{"compound": "K2Pd3Te4", "space_group": "Fmmm", "system": "(110) surface, 11.4 Å film", "method": "r2SCAN meta-GGA", "remark": "doubtful", "work function [eV]": 4.29}
{"compound": "MnCaAsH", "space_group": "P4/nmm, No. 129", "system": "(100) surface plane, 5.7 Å film", "method": "HSE06 hybrid DFT", "remark": "doubtful", "work function [eV]": 2.96}
{"compound": "ZnRh2B", "space_group": "Cmcm, No. 63", "system": "(110) surface plane, 5.6 Å film", "method": "HISS", "work function [eV]": 4.20}
{"compound": "CoSnGe", "space_group": "F-43m, No. 216", "system": "(110) surface plane, 14.5 Å film", "method": "r2SCAN+rVV10", "work function [eV]": 4.68}
{"compound": "Al2Ga2Yb", "space_group": "I4/mmm, No. 139", "system": "(100) surface plane, 6.2 Å film", "method": "DFT (PBEsol)", "work function [eV]": 4.29}
{"compound": "Ga2La5", "space_group": "Ibam, No. 72", "system": "(110) surface plane, 14.0 Å film", "method": "HSE12s", "work function [eV]": 2.94}
{"compound": "CoVGe", "space_group": "Pnma, No. 62", "system": "(100) surface plane, 11.9 Å film", "method": "HSE06 hybrid DFT", "work function [eV]": 3.97}
{"compound": "AlScGe", "space_group": "P4/nmm, No. 129", "system": "(100) surface plane, 15.4 Å film", "method": "DFT (PBEsol)", "work function [eV]": 3.94}